Simulation summary

Calculations on an O atom (bonded to 3 In; 3.95 Å from the defect) at interstitial H (charge -1; as a hydroxyl; nearest metals Zn at 2.4 Å, Zn at 2.4 Å, Ga at 2.6 Å, In at 2.9 Å and In at 3.5 Å) in amorphous InGaZnO4 of low density (5.24 g/cm³) with HSE06 on r2SCAN geometries (remark: such values missed their lab check; a learned potential made the glass; it may ionize in a larger cell; metals trap two of the electrons, and in HSE06 such forms are almost never as stable as charge +1) yield a ¹⁷O quadrupole coupling constant (C_Q) of 4.85 MHz.